Simulation summary

Task: estimate the DFT-HSE06 result for a N-on-Si antisite (N_Si) in beta-silicon nitride (P6_3/m, No. 176) (charge 0, spin 1/2, about C1 symmetry, nucleus: N with 1 N at 1.41 Å and 2 Si at 1.79 to 1.82 Å, 1.41 Å from the atom with the most spin).
Answer: isotropic ¹⁴N hyperfine coupling a 5.25 MHz, axial ¹⁴N hyperfine coupling b (A∥ = a + 2b) 7.95 MHz, quadrupole coupling eQVzz/h of ¹⁴N 5.63 MHz, field-gradient asymmetry η 0.62, net spin on the atom (in its Voronoi cell) 0.135 electrons and net s spin on the atom (in its PAW sphere) 0.003 electrons